La2Si2O7 in the amorphous state, reaction Si-O + H2S → Si-SH + H-O of one molecule with one Si-O bond, at one 1.61 Å bond picked for a low transition state, with the attacked Si bonded to 4 O, and the leaving O to 1 Si and 2 La at angles of 99° and 109° to the bond, with the molecule beside it, before it reacts
functional: r2SCAN+rVV10
remark: a learned potential made the glass; other bonds change too
interatomic distance from the attacked Si center to the leaving-group O: 1.61 Å
Si(attacked)–S(molecule) distance: 3.02 Å
interatomic distance between the reacting molecule's S and the migrating H: 1.34 Å
distance between the leaving O and the transferred H: 2.51 Å

amorphous Hf2Si2O5N2, reaction Si-O + H2 → Si-H + H-O of one molecule with one Si-O bond, at one 1.63 Å bond picked as typical, with the attacked Si bonded to 1 O and 3 N, and the leaving O to 2 Si at an angle of 132° to the bond, with the molecule beside it, before it reacts
functional: r2SCAN+rVV10
remark: a learned potential made the glass
interatomic distance from the attacked Si center to the leaving-group O: 1.63 Å
distance of the molecule's attacking hydrogen atom from the attacked silicon atom: 3.61 Å
r(attacking H···transferred H): 0.76 Å
distance between the leaving O and the transferred H: 2.74 Å

a-SiO_x with x = 1.75 (simulation cell: Si40O70), reaction Si-O + HBr → Si-Br + H-O of one molecule with one Si-O bond, in the final state of the reaction at Si in 4-fold O coordination, cleaving a typical 1.62 Å bond to O that linked 2 Si at an angle of 127°
functional: r2SCAN+rVV10
remark: the glass is a bond-switching model; the attacked bond doesn't fully break
interatomic distance from the attacked Si center to the leaving-group O: 2.02 Å
Si(attacked)–Br(molecule) distance: 2.29 Å
interatomic distance between the reacting molecule's Br and the migrating H: 3.14 Å
distance between the leaving O and the transferred H: 0.99 Å

HfSiO4 in the amorphous state, reaction Si-O + H2S → Si-SH + H-O of one molecule with one Si-O bond, at one 1.61 Å bond picked for a low transition state and for a low product, with the attacked Si bonded to 4 O, and the leaving O to 1 Si and 1 Hf at an angle of 137° to the bond, with the molecule beside it, before it reacts
functional: r2SCAN+rVV10
remark: a learned potential made the glass; other bonds change too
interatomic distance from the attacked Si center to the leaving-group O: 1.62 Å
Si(attacked)–S(molecule) distance: 3.53 Å
interatomic distance between the reacting molecule's S and the migrating H: 1.35 Å
distance between the leaving O and the transferred H: 2.77 Å